Calculations on an isolated neutral Li–Ag atom pair (lowest electronic state found, relative to the separated-atom limit) with scalar-relativistic CCSD(T) (remark: not checked against measurements) yield an interaction energy ΔE_int at 1.4 Å of 3.748 eV, an interaction energy ΔE_int at 1.5 Å of 1.933 eV, an interaction energy ΔE_int at 1.6 Å of 0.672 eV, an interaction energy ΔE_int at 1.8 Å of -0.837 eV and an interaction energy ΔE_int at 2 Å of -1.560 eV.
With scalar-relativistic ωB97M-V, we obtain for an isolated pair of neutral Ni and Cs atoms (lowest electronic state found, relative to the separate atoms) (remark: not checked against measurements) an interaction energy ΔE_int at 0.7 Å of 711.3 eV, an interaction energy ΔE_int at 0.8 Å of 426.8 eV, an interaction energy ΔE_int at 0.9 Å of 255.9 eV, an interaction energy ΔE_int at 1 Å of 155.0 eV, an interaction energy ΔE_int at 1.1 Å of 95.50 eV and an interaction energy ΔE_int at 1.2 Å of 59.70 eV.
Calculations on an isolated neutral C–Na atom pair (lowest electronic state found, relative to the separated-atom limit) with scalar-relativistic MP2 (remark: not checked against measurements) yield an interaction energy ΔE_int at 0.07 Å of 8667.4 eV, an interaction energy ΔE_int at 0.1 Å of 5172.7 eV, an interaction energy ΔE_int at 0.125 Å of 3632.9 eV, an interaction energy ΔE_int at 0.15 Å of 2670.7 eV, an interaction energy ΔE_int at 0.2 Å of 1599.3 eV and an interaction energy ΔE_int at 0.25 Å of 1063.2 eV.
Calculations on an isolated pair of neutral Li and K atoms (lowest electronic state found, relative to the separate atoms) with scalar-relativistic MP2 (remark: not checked against measurements) yield an interaction energy ΔE_int at 0.05 Å of 11633.6 eV, an interaction energy ΔE_int at 0.07 Å of 7421.6 eV, an interaction energy ΔE_int at 0.1 Å of 4421.1 eV, an interaction energy ΔE_int at 0.125 Å of 3125.2 eV, an interaction energy ΔE_int at 0.15 Å of 2327.4 eV and an interaction energy ΔE_int at 0.2 Å of 1433.0 eV.
Calculations on an isolated pair of neutral He and Sc atoms (lowest electronic state found, relative to the separate atoms) with scalar-relativistic CCSD(T) (remark: not checked against measurements) yield an interaction energy ΔE_int at 3.25 Å of 0.072 eV and an interaction energy ΔE_int at 3.5 Å of 0.041 eV.
With scalar-relativistic Hartree-Fock, we obtain for an isolated neutral Ge–Sr atom pair (lowest electronic state found, relative to the separated-atom limit) (remark: not checked against measurements) an interaction energy ΔE_int at 1.3 Å of 48.57 eV, an interaction energy ΔE_int at 1.4 Å of 33.69 eV, an interaction energy ΔE_int at 1.5 Å of 23.66 eV, an interaction energy ΔE_int at 1.6 Å of 16.87 eV, an interaction energy ΔE_int at 1.8 Å of 9.015 eV and an interaction energy ΔE_int at 2 Å of 4.953 eV.
Calculations on an isolated neutral Cl–Ir atom pair (lowest electronic state found, relative to the separated-atom limit) with scalar-relativistic MP2 (remark: not checked against measurements) yield an interaction energy ΔE_int at 0.4 Å of 3532.9 eV, an interaction energy ΔE_int at 0.45 Å of 2490.8 eV, an interaction energy ΔE_int at 0.5 Å of 1793.1 eV, an interaction energy ΔE_int at 0.6 Å of 993.0 eV, an interaction energy ΔE_int at 0.7 Å of 585.8 eV and an interaction energy ΔE_int at 0.8 Å of 353.4 eV.
Calculations on an isolated neutral Xe–Ba atom pair (lowest electronic state found, relative to the separated-atom limit) with scalar-relativistic Hartree-Fock (remark: not checked against measurements) yield an interaction energy ΔE_int at 1.4 Å of 101.0 eV, an interaction energy ΔE_int at 1.5 Å of 75.16 eV, an interaction energy ΔE_int at 1.6 Å of 56.44 eV, an interaction energy ΔE_int at 1.8 Å of 31.67 eV, an interaction energy ΔE_int at 2 Å of 17.70 eV and an interaction energy ΔE_int at 2.2 Å of 10.02 eV.
Calculations on an isolated neutral Lu–Pt atom pair (lowest electronic state found, relative to the separated-atom limit) with scalar-relativistic PBE0 (remark: not checked against measurements; lacks spin-orbit coupling, which matters here) yield an interaction energy ΔE_int at 1.1 Å of 166.8 eV, an interaction energy ΔE_int at 1.2 Å of 101.5 eV, an interaction energy ΔE_int at 1.3 Å of 61.50 eV, an interaction energy ΔE_int at 1.4 Å of 36.41 eV, an interaction energy ΔE_int at 1.5 Å of 20.61 eV and an interaction energy ΔE_int at 1.6 Å of 10.62 eV.
With scalar-relativistic CCSD(T), we obtain for an isolated pair of neutral Nb and Ir atoms (lowest electronic state found, relative to the separate atoms) (remark: not checked against measurements; lacks spin-orbit coupling, which matters here) an interaction energy ΔE_int at 1.1 Å of 137.5 eV, an interaction energy ΔE_int at 1.2 Å of 81.90 eV, an interaction energy ΔE_int at 1.3 Å of 47.53 eV, an interaction energy ΔE_int at 1.4 Å of 25.87 eV, an interaction energy ΔE_int at 1.5 Å of 12.49 eV and an interaction energy ΔE_int at 1.6 Å of 4.312 eV.
Calculations on an isolated neutral C–Pb atom pair (lowest electronic state found, relative to the separated-atom limit) with scalar-relativistic CCSD(T) (remark: not checked against measurements; lacks spin-orbit coupling, which matters here) yield an interaction energy ΔE_int at 0.8 Å of 159.1 eV, an interaction energy ΔE_int at 0.9 Å of 97.80 eV, an interaction energy ΔE_int at 1 Å of 60.86 eV, an interaction energy ΔE_int at 1.1 Å of 37.75 eV, an interaction energy ΔE_int at 1.2 Å of 22.92 eV and an interaction energy ΔE_int at 1.3 Å of 13.29 eV.
With scalar-relativistic LDA, we obtain for an isolated neutral Kr–Ir atom pair (lowest electronic state found, relative to the separated-atom limit) (remark: not checked against measurements; lacks spin-orbit coupling, which matters here) an interaction energy ΔE_int at 1.8 Å of 4.285 eV, an interaction energy ΔE_int at 2 Å of 0.723 eV, an interaction energy ΔE_int at 2.2 Å of -0.323 eV, an interaction energy ΔE_int at 2.4 Å of -0.366 eV, an interaction energy ΔE_int at 2.6 Å of -0.317 eV and an interaction energy ΔE_int at 2.8 Å of -0.333 eV.
With scalar-relativistic MP2, we obtain for an isolated pair of neutral I and Xe atoms (lowest electronic state found, relative to the separate atoms) (remark: not checked against measurements) an interaction energy ΔE_int at 2.4 Å of 2.973 eV, an interaction energy ΔE_int at 2.6 Å of 1.415 eV, an interaction energy ΔE_int at 2.8 Å of 0.636 eV, an interaction energy ΔE_int at 3 Å of 0.258 eV, an interaction energy ΔE_int at 3.25 Å of 0.053 eV and an interaction energy ΔE_int at 3.5 Å of -0.021 eV.
With scalar-relativistic LDA, we obtain for an isolated neutral Al–Ga atom pair (lowest electronic state found, relative to the separated-atom limit) (remark: not checked against measurements) an interaction energy ΔE_int at 0.2 Å of 7689.0 eV, an interaction energy ΔE_int at 0.25 Å of 4842.0 eV, an interaction energy ΔE_int at 0.3 Å of 3164.4 eV, an interaction energy ΔE_int at 0.35 Å of 2140.0 eV, an interaction energy ΔE_int at 0.4 Å of 1488.9 eV and an interaction energy ΔE_int at 0.45 Å of 1067.8 eV.
With scalar-relativistic LDA, we obtain for an isolated pair of neutral Si and Ar atoms (lowest electronic state found, relative to the separate atoms) (remark: not checked against measurements) an interaction energy ΔE_int at 1 Å of 77.57 eV, an interaction energy ΔE_int at 1.1 Å of 51.38 eV, an interaction energy ΔE_int at 1.2 Å of 33.53 eV, an interaction energy ΔE_int at 1.3 Å of 21.75 eV, an interaction energy ΔE_int at 1.4 Å of 14.09 eV and an interaction energy ΔE_int at 1.5 Å of 9.125 eV.
With scalar-relativistic ωB97M-V, we obtain for an isolated neutral Ga–Tc atom pair (lowest electronic state found, relative to the separated-atom limit) (remark: not checked against measurements) an interaction energy ΔE_int at 0.3 Å of 8435.9 eV, an interaction energy ΔE_int at 0.35 Å of 5672.2 eV, an interaction energy ΔE_int at 0.4 Å of 3923.8 eV, an interaction energy ΔE_int at 0.45 Å of 2817.0 eV, an interaction energy ΔE_int at 0.5 Å of 2072.2 eV and an interaction energy ΔE_int at 0.6 Å of 1086.4 eV.
Calculations on an isolated neutral Na–Rb atom pair (lowest electronic state found, relative to the separated-atom limit) with scalar-relativistic r2SCAN (remark: not checked against measurements) yield an interaction energy ΔE_int at 0.2 Å of 7809.9 eV, an interaction energy ΔE_int at 0.25 Å of 4907.6 eV, an interaction energy ΔE_int at 0.3 Å of 3215.2 eV, an interaction energy ΔE_int at 0.35 Å of 2190.2 eV, an interaction energy ΔE_int at 0.4 Å of 1551.0 eV and an interaction energy ΔE_int at 0.45 Å of 1138.3 eV.
With scalar-relativistic MP2, we obtain for an isolated pair of neutral S and Cr atoms (lowest electronic state found, relative to the separate atoms) (remark: not checked against measurements) an interaction energy ΔE_int at 1.8 Å of -1.787 eV and an interaction energy ΔE_int at 2 Å of -2.651 eV.
With scalar-relativistic MP2, we obtain for an isolated neutral N–Sc atom pair (lowest electronic state found, relative to the separated-atom limit) (remark: not checked against measurements) an interaction energy ΔE_int at 1 Å of 18.43 eV, an interaction energy ΔE_int at 1.1 Å of 8.900 eV, an interaction energy ΔE_int at 1.2 Å of 3.186 eV, an interaction energy ΔE_int at 1.3 Å of -0.376 eV and an interaction energy ΔE_int at 1.4 Å of -2.596 eV.
With scalar-relativistic MP2, we obtain for an isolated neutral N–Hg atom pair (lowest electronic state found, relative to the separated-atom limit) (remark: not checked against measurements) an interaction energy ΔE_int at 0.5 Å of 884.5 eV, an interaction energy ΔE_int at 0.6 Å of 490.7 eV, an interaction energy ΔE_int at 0.7 Å of 280.1 eV, an interaction energy ΔE_int at 0.8 Å of 165.5 eV, an interaction energy ΔE_int at 0.9 Å of 100.6 eV and an interaction energy ΔE_int at 1 Å of 62.17 eV.
With scalar-relativistic r2SCAN, we obtain for an isolated neutral Sc–Fe atom pair (lowest electronic state found, relative to the separated-atom limit) (remark: not checked against measurements) an interaction energy ΔE_int at 1.1 Å of 28.68 eV, an interaction energy ΔE_int at 1.2 Å of 14.78 eV, an interaction energy ΔE_int at 1.3 Å of 6.592 eV, an interaction energy ΔE_int at 1.4 Å of 2.088 eV, an interaction energy ΔE_int at 1.5 Å of -0.125 eV and an interaction energy ΔE_int at 1.6 Å of -1.319 eV.
With scalar-relativistic CCSD(T), we obtain for an isolated pair of neutral Cl and Ru atoms (lowest electronic state found, relative to the separate atoms) (remark: not checked against measurements) an interaction energy ΔE_int at 0.35 Å of 3711.1 eV, an interaction energy ΔE_int at 0.4 Å of 2588.2 eV, an interaction energy ΔE_int at 0.45 Å of 1847.9 eV, an interaction energy ΔE_int at 0.5 Å of 1358.0 eV, an interaction energy ΔE_int at 0.6 Å of 781.0 eV and an interaction energy ΔE_int at 0.7 Å of 474.7 eV.
Calculations on an isolated pair of neutral Ne and Se atoms (lowest electronic state found, relative to the separate atoms) with scalar-relativistic Hartree-Fock (remark: not checked against measurements) yield an interaction energy ΔE_int at 0.15 Å of 11268.0 eV, an interaction energy ΔE_int at 0.2 Å of 6532.6 eV, an interaction energy ΔE_int at 0.25 Å of 4174.9 eV, an interaction energy ΔE_int at 0.3 Å of 2743.7 eV, an interaction energy ΔE_int at 0.35 Å of 1864.0 eV and an interaction energy ΔE_int at 0.4 Å of 1305.7 eV.
With scalar-relativistic PBE0, we obtain for an isolated pair of neutral Te and I atoms (lowest electronic state found, relative to the separate atoms) (remark: not checked against measurements) an interaction energy ΔE_int at 1.4 Å of 67.68 eV, an interaction energy ΔE_int at 1.5 Å of 46.47 eV, an interaction energy ΔE_int at 1.6 Å of 31.45 eV, an interaction energy ΔE_int at 1.8 Å of 13.18 eV, an interaction energy ΔE_int at 2 Å of 4.171 eV and an interaction energy ΔE_int at 2.2 Å of -0.014 eV.